According to optB88-vdW//rev-vdW-DF2, CHCHC(CC)CHCHCC(ads) → CCHC(CC)CHCHCC(ads) + H(ads) on the Ru(0001) surface (remark: the same calculation in rev-vdW-DF2 missed its lab check) has an activation barrier from the adsorbed reactant of 0.42 eV.
At the r2SCAN+rVV10//rev-vdW-DF2 level, the dissociation step *MoO₂(CH₃)F → *MoO₂F + *CH₃ on the (110) facet of Mo (remark: the same calculation in rev-vdW-DF2 missed its lab check) shows an activation barrier from the adsorbed reactant of 0.24 eV.